First-principles data

Cu (Fm-3m) / RPBE / cohesion energy 3.04 eV per atom; vs measured: cohesive energy = 3.5 eV per atom (approximate value)
freestanding (100)-oriented antipolar Pbca HfO2 thin film with a thickness of 6 cation layers, indices for (a, b, c) = (10.0, 5.2, 5.0) Å, substitutional NH on O sites, 1 per 26 Å² on each side / one-shot HSE06 on r²SCAN+rVV10 orbitals and geometries (remark: not checked against measurements; sensitive to the arrangement of H) / ionisation potential shift relative to the clean slab (measured from the bulk valence band maximum, averaged over the two faces) -0.85 eV
Si–O bond cleavage by aqueous F⁻ in the low-k organosilicate cluster model Si(CH3)(OH)2-OH, 3 additional explicit water molecules, 1 M etchant, associative mechanism / r²SCAN-D4/SMD//B3LYP-D4 (remark: this method missed its lab check) / Gibbs free energy barrier at 25 °C (largest rise from the reactants or any preceding minimum) 75.9 kJ/mol / base-10 logarithm of the per-bond Eyring rate in s⁻¹ at 25 °C and an etchant concentration of 1 mol L⁻¹ -0.5
the gas-phase reaction Ru(iPr-amd)3 → Ru(iPr-amd)2 + iPr-amd, iPr-amd: N,N'-diisopropylacetamidinato / ωB97M-V//PBE0-D3(BJ) (remark: not checked against measurements) / bond dissociation enthalpy (BDE) at 298 K 306.0 kJ/mol / reaction free energy at 298 K and 1 bar 230 kJ/mol / reaction free energy at 500 K and 1 bar 178 kJ/mol / reaction free energy at 700 K and 1 bar 126 kJ/mol
the reaction Ir(CH2CHCH2)(CO)* → Ir(CO)* + CH2CHCH2* on Ir(111) / rev-vdW-DF2 (remark: this method missed its lab check) / transition-state energy relative to the adsorbed reactant 0.62 eV
gaseous Ru(cymene)(chd), 10 Pa in 100 Pa of N2, chd: 1,3-cyclohexadiene, cymene: p-cymene / unimolecular rate theory on PBE0-D3(BJ) (remark: the same calculation in ωB97M-V missed its lab check on main-group rates; faster routes may be missing) / log10 of an upper bound on the total one-step unimolecular decomposition rate in s⁻¹ at 100 °C -22.6 / log10 of an upper bound on the total one-step unimolecular decomposition rate in s⁻¹ at 200 °C -13.5 / log10 of an upper bound on the total one-step unimolecular decomposition rate in s⁻¹ at 300 °C -7.5 / log10 of an upper bound on the total one-step unimolecular decomposition rate in s⁻¹ at 400 °C -3.4 / temperature at which the maximum estimate of the total one-step unimolecular dissociation rate reaches 0.01 s⁻¹ 440 °C
adsorbate-free Si(100) with buckled Si-Si dimers in a p(2×2) arrangement, Si atom (in Cl5Si2; bonded to 3 Cl and Si) of reacted Si2Cl6 (split into Cl5Si2 (on Si) and Cl (on Si)), 0.85 nm⁻² coverage / r²SCAN on r²SCAN+rVV10 geometries (remark: other products may be lower) / Si Bader charge (ground state) 2.05 e / atoms-in-molecules (AIM) charge on Si with the core vacancy present and its charge counted 1.34 e / adsorbate Bader electron gain in the core-hole state (overstates charge transfer) 0.39
Pca21-phase Hf0.5Zr0.5O2 with scandium on 6.25% of its cation sites, 1.56% of its O sites vacant to compensate and a further 1.56% vacant without compensation, no applied stress, one quasirandom Hf15Zr15Sc2O62 supercell, single-domain homogeneous reversal by way of the T phase (P4_2/nmc) / r2SCAN meta-GGA (remark: not checked against measurements) / polarisation switching barrier 42.4 meV per formula unit / energy of the switched state referenced to the as-built state, dopants staying on the same sites 4.6 meV per formula unit / ½ΔP on switching, c-axis component 47.6 μC/cm2
a-Si3N4 surface bearing 4.3 NH2 groups and 4.3 NH groups per nm², reaction N-H* + PH2(tBu) → N-PH2* + isobutane (PH2(tBu) = (tert-butyl)phosphine), surface cell area 1.16 nm² / r²SCAN+rVV10 (remark: not checked against measurements; its edge-sharing tetrahedra may be unusually reactive; one patch of a glass that a learned potential made; the slab has a lower form) / ΔE_r for forming the adsorbed products from the non-interacting reactants -0.48 eV / overall energy change of reaction from isolated reactants to isolated products -0.15 eV / annealed-surface reaction energy, separated reactants to separated products -0.31 eV / E_des of the gaseous product 0.33 eV
the gas-phase dissociative electron attachment e⁻ + Mo(iPr)F5 → Mo(iPr)F4⁻ + F / PBE0-D3(BJ)//ωB97X-D3(BJ) (remark: not checked against measurements) / 0 K thermochemical threshold energy 0.68 eV
reaction in which H2O2 in water oxidizes the silicon–germanium bond of the SiGe model cluster SiH(GeH3)2-GeH3, oxidation by a one-step mechanism, 1 mol dm⁻³ etchant, 3 explicit water molecules added / r²SCAN-D4/SMD//B3LYP-D4 (remark: this method missed its lab check) / Gibbs free energy of association of the separated reactants into the reactant complex at 25 °C 29.3 kJ/mol / Gibbs energy of the transition state relative to the separated reactants (Si-O forms, Ge-O forms, Si-Ge breaks, O-O breaks and 3 H transfers, 25 °C) 87.8 kJ/mol / relative Gibbs energy of the post-reaction complex (25 °C, separated reactants as zero) -378.1 kJ/mol
O overlayer of adatoms on Al-terminated Al3Ta(110), supercell area of 1.4 nm² / optB88-vdW//rev-vdW-DF2 (remark: not checked against measurements; the surface itself rearranges; lies above a mixture of thinner and denser layers in rev-vdW-DF2; may be far too high, as forms that rebuild the surface were set aside) / average formation energy per adsorbate with respect to O2 gas, 17.2 adsorbates/nm² -4.31 eV